First-principles data

SF4 over a complete fcc-hollow H adlayer on Ru(0001), molecularly adsorbed at 0.99 per nm² / r²SCAN+rVV10 / net Bader charge on the adsorbate: -0.05 e / work function change on adsorption: 0.18 eV
Mo(cyclo[C(CH2)CHCHCHCHCH])(PhMe) adsorbed on Mo(110) / rev-vdW-DF2 / net Bader charge on the adsorbate: -2.55 e / work function change on adsorption (one adsorbate per 1.75 nm²): -1.16 eV / highest harmonic wavenumber of the adsorbate: 3061 cm-1